{"compound": "rock-salt TbAs(100)/marcasite-type CuSe₂(101)", "method": "r2SCAN+rVV10", "work of separation [J/m²]": 0.740, "shortest distance across [Å]": 2.40, "contact potential [eV]": -1.22}
{"compound": "orthorhombic CuTe(001)/pyrite-type PdSb₂(100)", "method": "r2SCAN+rVV10", "work of separation [J/m²]": 0.335, "shortest distance across [Å]": 3.18, "contact potential [eV]": 0.0342}
{"compound": "CsCl-type YbPd(110)/α-Al(110)", "method": "r2SCAN+rVV10", "work of separation [J/m²]": 2.46, "shortest distance across [Å]": 2.52, "contact potential [eV]": -0.924}
{"compound": "cubic ZrMo₂(111)/CaCu5-type ThIr₅(0001)", "method": "r2SCAN+rVV10", "work of separation [J/m²]": 7.20, "shortest distance across [Å]": 2.60, "contact potential [eV]": -1.87}
{"compound": "hexagonal WC(10-10)/hexagonal NbAu₂(11-20)", "method": "r2SCAN+rVV10", "work of separation [J/m²]": 4.04, "shortest distance across [Å]": 1.99, "contact potential [eV]": 0.328}
{"compound": "Pnma Ir2Si(010) on F-43m HoNiSb(110)", "method": "r2SCAN+rVV10", "remark": "this method failed a lab check: work of separation", "work of separation [J/m²]": 3.37}
{"compound": "Pnnm PtGe2(010) on P21/c Pd7Se2(001)", "method": "r2SCAN+rVV10", "work of separation [J/m²]": 2.58, "shortest distance across [Å]": 2.37, "contact potential [eV]": -0.237}
{"compound": "tetragonal BaNb₄O₆(001)/rutile RuO₂(100)", "method": "r2SCAN+rVV10", "work of separation [J/m²]": 2.13, "shortest distance across [Å]": 1.84, "contact potential [eV]": -2.87}
{"compound": "fcc Pt(100)/tetragonal Sr₃Ti₂O₇(001)", "method": "r2SCAN+rVV10", "remark": "this method failed a lab check: work of separation", "work of separation [J/m²]": 1.43}
{"compound": "orthorhombic SrCaSn(100)/cubic SrSe(100)", "method": "r2SCAN+rVV10", "work of separation [J/m²]": 0.591, "shortest distance across [Å]": 2.88, "interface dipole [eV]": 0.0874}
{"compound": "tetragonal Sn(110)/orthorhombic Rb₂P₃(111)", "method": "r2SCAN+rVV10", "remark": "this method failed a lab check: work of separation", "work of separation [J/m²]": 0.461}
{"compound": "hexagonal Mg(10-10)/cubic Laves phase NdPt₂(111), lattice match 4", "method": "r2SCAN+rVV10", "work of separation [J/m²]": 2.65, "shortest distance across [Å]": 2.56, "contact potential [eV]": -0.361}
{"compound": "cubic LaSe(100)/cubic Fe(100)", "method": "r2SCAN+rVV10", "work of separation [J/m²]": 1.45, "shortest distance across [Å]": 2.55, "contact potential [eV]": -1.47}
{"compound": "PbFCl-type NdOCl(001)/TiO₂(100) [P4₂/mnm]", "method": "r2SCAN+rVV10", "work of separation [J/m²]": 0.190, "shortest distance across [Å]": 2.91, "interface dipole [eV]": 0.0792}
{"compound": "orthorhombic BaPd(010)/half-Heusler TaRuSb(110)", "method": "r2SCAN+rVV10", "remark": "this method failed a lab check: work of separation", "work of separation [J/m²]": 1.69}
{"compound": "tetragonal Pt₃Ge(101)/fcc Au(100)", "method": "r2SCAN+rVV10", "work of separation [J/m²]": 2.72, "shortest distance across [Å]": 2.53, "contact potential [eV]": 0.156}
{"compound": "orthorhombic CaSc₂O₄(001)/cubic GaN(100), lattice match 2", "method": "r2SCAN+rVV10", "work of separation [J/m²]": 3.13, "shortest distance across [Å]": 1.86, "interface dipole [eV]": -3.68}
{"compound": "hexagonal NbN(10-10)/cubic YSe(100)", "method": "r2SCAN+rVV10", "work of separation [J/m²]": 1.98, "shortest distance across [Å]": 2.46, "contact potential [eV]": 2.99}
{"compound": "cubic RuSi(110)/monoclinic SrAl₄O₇(001)", "method": "r2SCAN+rVV10", "work of separation [J/m²]": 1.38, "shortest distance across [Å]": 1.70, "interface dipole [eV]": 1.77}
{"compound": "cubic RuSi(100)/anti-Ruddlesden-Popper Ca₄P₂O(001)", "method": "r2SCAN+rVV10", "work of separation [J/m²]": 2.57, "shortest distance across [Å]": 2.37, "interface dipole [eV]": 1.70}
{"compound": "monoclinic Bi₂O₃(010)/hexagonal AlN(11-20)", "method": "r2SCAN+rVV10", "work of separation [J/m²]": 1.25, "shortest distance across [Å]": 1.77, "interface dipole [eV]": -0.723}
{"compound": "tetragonal Sn(110)/orthorhombic ScSi(111), lattice match 2", "method": "r2SCAN+rVV10", "work of separation [J/m²]": 1.62, "shortest distance across [Å]": 2.77, "contact potential [eV]": 0.422}
{"compound": "β-TeO₃(0001)/monoclinic As₂Te₃(100)", "method": "r2SCAN+rVV10", "work of separation [J/m²]": 1.45, "shortest distance across [Å]": 1.77, "interface dipole [eV]": -0.292}
{"compound": "hexagonal CaP(10-10)/cubic SiC₂N₄(110)", "method": "r2SCAN+rVV10", "work of separation [J/m²]": 0.453, "shortest distance across [Å]": 2.37, "interface dipole [eV]": -1.77}
{"compound": "Pm-3m BaZrO3(110) on P-43m Cu3VS4(110)", "method": "r2SCAN+rVV10", "work of separation [J/m²]": 1.00, "shortest distance across [Å]": 1.82, "interface dipole [eV]": -0.282}
{"compound": "cubic TiN(100)/rhombohedral KBrO₃(11-20)", "method": "r2SCAN+rVV10", "remark": "this method failed a lab check: work of separation", "work of separation [J/m²]": 2.41}
{"compound": "Fd-3m LiGa(111) on Fddd TiSi2(111), fit 4", "method": "r2SCAN+rVV10", "work of separation [J/m²]": 1.38, "shortest distance across [Å]": 2.49, "contact potential [eV]": -1.41}
{"compound": "Mo(110) coating on VN(001)", "method": "r2SCAN+rVV10", "work of separation [J/m²]": 3.04, "work of adhesion (at most twice the metal's surface energy) [J/m²]": 3.04, "contact angle [degrees]": 95.7, "spacing [Å]": 1.96}
{"compound": "Ru(0001) coating on NaTaO₃(120)", "method": "r2SCAN+rVV10", "remark": "this method failed a lab check: a work of adhesion's change between two substrates", "work of separation [J/m²]": 1.23, "work of adhesion (at most twice the metal's surface energy) [J/m²]": 1.23, "contact angle [degrees]": 128}
{"compound": "Fm-3m Ag(111) on Pbcn MgNb2O6(010), fit 3", "method": "r2SCAN+rVV10", "remark": "this method failed a lab check: work of separation", "work of separation [J/m²]": 0.703}
{"compound": "hexagonal SrAg₅(10-10)/C49 ZrSi₂(001)", "method": "r2SCAN+rVV10", "work of separation [J/m²]": 1.80, "shortest distance across [Å]": 2.44, "contact potential [eV]": -0.229}
{"compound": "bcc Mo(110)/rutile CoF₂(100)", "method": "r2SCAN+rVV10", "remark": "this method failed a lab check: work of separation", "work of separation [J/m²]": 1.90}